Calculated properties

According to r2SCAN, Rb2CrCl2Br2 (I4/mmm) (spins alternating (101) planes) has a density of states within about 0.4 eV of the Fermi energy of 0.239 states/eV per atom and a largest atomic spin magnetic moment of 3.548 Bohr magnetons.
At the r2SCAN level, Au7Cu2In2 (Immm) (ε_biax = +3% in the (001) plane) shows a density of states within about 0.4 eV of the Fermi energy of 0.303 states/eV per atom and a mean in-plane stress (negative in compression) of 2.734 GPa.
At the MS-PBEl level, NbSe3TeZr (Pm) (ε_biax = +1.5% in the (001) plane) shows a density of states within about 0.4 eV of the Fermi energy of 0.521 states/eV per atom.
According to PBEsol, Nb11W (Immm) has a density of states within about 0.4 eV of the Fermi energy of 1.301 states/eV per atom.
At the MS0 level, ordered Hf0.25Zr0.75P (P-3m1) shows a density of states within about 0.4 eV of the Fermi energy of 0.291 states/eV per atom.
At the r2SCAN-L level, Bi4InSe7 (P-3m1) (ε_biax = -1% in the (0001) plane) (remark: doubtful: the average over energy may be far from the value at the Fermi level itself, and can even change the other way) shows a density of states within about 0.4 eV of the Fermi energy of 0.234 states/eV per atom.
According to r2SCAN+rVV10, Sc5Ge3 (P63/mcm) has a density of states within about 0.4 eV of the Fermi energy of 0.570 states/eV per atom.
According to PBEsol, NbPdSi (Pnma) (under uniaxial strain of +1% in the [100] direction) has a density of states within about 0.4 eV of the Fermi energy of 0.562 states/eV per atom, an E_strain of 0.875 meV atom⁻¹ and a uniaxial tensile stress (negative in compression) of 1.923 GPa.
At the SCAN level, MoNb2Se8Ti (Pmm2) shows a density of states within about 0.4 eV of the Fermi energy of 0.608 states/eV per atom.
According to r2SCAN, O49Zr27 (P3m1) (under biaxial strain of +1.6% in the (11-20) plane, other dimensions fixed) (remark: doubtful: the cells may differ in a second way, such as a distortion that only some of them made, so their differences needn't come from the stated change) has a density of states within about 0.4 eV of the Fermi energy of 0.128 states/eV per atom, an E_strain of 10.88 meV atom⁻¹ and a mean in-plane stress (negative in compression) of 7.609 GPa.
At the GAM level, CuInSe2 (copper indium diselenide) (Cmmm) (P2/m ordering, 67% unlike pairs) shows a density of states within about 0.4 eV of the Fermi energy of 0.385 states/eV per atom.
At the r2SCAN+D3(BJ) level, C12H12Br4CuN2 (P-1) (under biaxial strain of +1.6% in the (100) plane, other dimensions fixed) (remark: doubtful: a missing or small moment may come from starting with too little spin, or none) shows a density of states within about 0.4 eV of the Fermi energy of 0.091 states/eV per atom.